Computed values

Interstitial O in Ba3SnO5 (space group P4/mmm) was studied in r²SCAN, where its binding energy Eb of one inserted O atom equals 0.31 eV, its relaxation volume of one O interstitial equals 10.4 Å3 and its ΔM_tot of the cell on adding one O atom equals 0.00 μB.

O at an interstitial site (O_i) in Hf9GaGe4 (hafnium gallium germanide) (space group I4/mcm, no. 140) was studied in r²SCAN, where its binding energy Eb of one inserted O atom equals 5.07 eV, its relaxation volume of one O interstitial equals 6.8 Å3 and its ΔM_tot of the cell on adding one O atom equals 0.00 μB.

O at an interstitial site (O_i) in NiAs-type titanium monoantimonide was studied in r²SCAN, where its binding energy Eb of one inserted O atom equals 2.17 eV, its relaxation volume of one O interstitial equals 14.3 Å3 and its ΔM_tot of the cell on adding one O atom equals 0.00 μB.

Within r²SCAN, interstitial O in HfMnSi (space group Pnma) is found to have a binding energy Eb of one inserted O atom of 1.81 eV, a relaxation volume of one O interstitial of 8.7 Å3 and a ΔM_tot of the cell on adding one O atom of 0.07 μB.

O at an interstitial site (O_i) in tetragonal Nb3Si was studied in r²SCAN, where its binding energy Eb of one inserted O atom equals 2.92 eV, its relaxation volume of one O interstitial equals 7.2 Å3 and its ΔM_tot of the cell on adding one O atom equals 0.00 μB.

Within r²SCAN, interstitial O in La3SbO7 (space group Cmcm) is found to have a binding energy Eb of one inserted O atom of -0.67 eV, a relaxation volume of one O interstitial of 9.7 Å3 and a ΔM_tot of the cell on adding one O atom of 0.00 μB.

Interstitial O in Sr2Mn2O5 (space group Pbam) was studied in r2SCAN+U, where its binding energy Eb of one inserted O atom equals 1.39 eV, its relaxation volume of one O interstitial equals -0.5 Å3, its ΔM_tot of the cell on adding one O atom equals 0.00 μB and its abs(ΔV) for one added O atom equals 0.5 Å3.

An O self-interstitial (O_i) in Cs18Ti4O17 (cesium titanium oxide) (space group P2_1/c, no. 14) was studied in r²SCAN (remark: may include the filling of a band), where its binding energy Eb of one inserted O atom equals 0.45 eV.